Computed values

Task: estimate the PET-OMat-S (machine-learned potential) result for a Sb dopant on a Se site (SbSe) in ordered ZnSe0.5Te0.5 in #160 (1 in 7).
Answer: substitution energy E_sub 1.70 eV